{"compound": "amorphous multicomponent oxide with In, Ga and Zn cations in a mole ratio of 10:1:1", "system": "In atom (with a share of the trapped electrons; neighbours O at 2.07, 2.15 and 2.34 Å; H at 2.00 Å; nearest metal In at 2.92 Å; 1.66 Å from the defect) at an O vacancy with one H 2.1 Å away (charge -1; as H on metal; the missing O was bonded to 3 In and 1 Zn; the metals nearest to the vacant site are In at 1.6 Å, In at 1.8 Å, Zn at 2.4 Å, In at 2.8 Å and In at 3.5 Å)", "method": "HSE06 on r2SCAN geometries", "remark": "such values missed their lab check, which had only other elements; a learned potential made the glass; it may ionize in a larger cell; metals trap two of the electrons, and in HSE06 such forms are almost never as stable as charge +1", "¹¹⁵In quadrupolar coupling constant C_Q [MHz]": -196, "asymmetry parameter of the nuclear quadrupole interaction": 0.56}